First-principles data

[RPBE] Mo(110)/BCC Ta(110) coincidence interface doped with Cu, solute coverage 1 atom per 0.63 nm², 9:8 coincidence cell, 19.5° rotation, Ta strained 1.1% and 1.1% (remark: the same calculation in r2SCAN missed its lab check; an idealized interface, with no sites tried inside the Ta; an atom of the conductor has entered the other material): Rice-Wang change in the work of separation per solute atom (negative if embrittling) (solute on the Ta fracture surface) = -1.43 eV
[r²SCAN] Si dangling bond back-bonded to three O atoms near the SiO2/Si(001) interface, 3.1 Å into the amorphous SiO2 from interface 1, total charge +1, reaction: Si-H + H on an anion → bare Si + H2 (remark: one path at one site in one model; the H2 is bound to the site; the same calculation in HSE06 missed its lab check): forward barrier = 1.02 eV, reverse barrier = 0.17 eV, reaction energy (final less initial state) = 0.86 eV
[HSE06+D3(BJ)//r²SCAN+rVV10] F_1 on clean AlN(10-10) (remark: not checked against measurements): adsorption energy from the free atom (negative if bound) = -4.569 eV
[r²SCAN-D4//ωB97X-D3(BJ)] gaseous NiCp2, name: bis(cyclopentadienyl)nickel (remark: a structure keeps a stray imaginary mode): adiabatic ionization energy = 6.15 eV